First-principles data

When interstitial H near the interface of SiO2 on Si0.75Ge0.25(110) strained to Si (5.2 Å into the amorphous SiO2 from interface 2, bonded to 1 O at charge +1, bonded to 1 Si at charge -1) is calculated with hybrid DFT (HSE06) (remark: one site in one model; this method missed its lab check), the A_iso(1H) of the atom with the highest spin population, q = 0 is 1460.6 MHz. We ran hybrid DFT (HSE06) on near-interfacial H_i defect in an a-SiO2/a-InGaZnO4 stack (6.0 Å from interface 2 in a-SiO2, bonded to 1 O for q = +1 and to 1 Si for q = -1) (remark: one site in one model; this method missed its lab check) and found that its A_iso(1H) of the atom with the highest spin population, q = 0 is 1465.4 MHz. We ran hybrid DFT (HSE06) on near-interfacial H_i defect in an a-HfO2/a-InGaZn4O7 stack (6.4 Å from interface 2 in a-InGaZn4O7, bonded to 1 O for q = +1 and to 1 Ga for q = -1) (remark: one site in one model; this method missed its lab check) and found that its A_iso(1H) of the atom with the highest spin population, q = 0 is 1120.2 MHz. When near-interfacial H_i defect in an a-Al2O3/a-SiO2 stack (3.6 Å from interface 2 in a-SiO2, bonded to 1 O for q = +1 and to 1 Si for q = -1) is calculated with hybrid DFT (HSE06) (remark: one site in one model; this method missed its lab check), the A_iso(1H) of the atom with the highest spin population, q = 0 is 1456.5 MHz. We ran hybrid DFT (HSE06) on near-interfacial H_i defect in an a-HfO2/a-InGa3Zn2O8 stack (3.4 Å from interface 2 in a-HfO2, bonded to 1 O for q = +1 and to 2 Hf for q = -1) (remark: one site in one model; this method missed its lab check) and found that its A_iso(1H) of the atom with the highest spin population, q = 0 is 878.1 MHz. We ran hybrid DFT (HSE06) on interstitial H near the interface of amorphous Al2O3 on amorphous InGaZnO4 (5.2 Å into the amorphous Al2O3 from interface 2, bonded to 1 O at charge +1, bonded to 3 Al at charge -1) (remark: one site in one model; this method missed its lab check) and found that its A_iso(1H) of the atom with the highest spin population, q = 0 is 1309.0 MHz.